Simulation summary

Task: estimate the LAK on r2SCAN geometries result for an In atom (neighbours O at 2.11, 2.15, 2.18, 2.34 and 2.39 Å; H at 1.91 Å; nearest metal Ga at 2.99 Å; 1.91 Å from the defect) at an O vacancy holding one H (charge 0; as H on metal; the missing O was bonded to 2 In and 2 Zn; nearest metals Zn at 1.9 Å, In at 2.0 Å, In at 2.5 Å, Zn at 2.8 Å and In at 3.5 Å) in non-crystalline InGaZnO4 formed by cooling at 270 kelvin per picosecond (remark: not checked against measurements; a learned potential made the glass; the isotropic part lacks core polarization; this form is never the stable one in HSE06).
Answer: isotropic hyperfine parameter a for In-115 -12.5 MHz, principal hyperfine parameter Aii of ¹¹⁵In (smallest in magnitude) -7.9 MHz, ¹¹⁵In hyperfine coupling tensor principal component (intermediate in magnitude) -14.6 MHz and ¹¹⁵In HFCC (largest-magnitude principal component) -14.8 MHz